At the evGW@r²SCAN level, C10H10Cl2ZnN6O2 (P-1) shows a calculated direct band gap of 6.366 eV. According to N12-SX, hexagonal AuBiO2 (P63/mmc) has a calculated direct band gap of 2.763 eV and a median optical transition energy of 6.610 eV. At the GLLB-SC level, trigonal Sn2Mg2SSe3 (P3m1) (fixed Pb2Mg2SSe3 cell) shows a calculated direct band gap of 2.259 eV. According to HSE06 hybrid DFT, In4SiS4 (Cc) (-1% uniaxial strain along [010]) has a calculated direct band gap of 0.931 eV.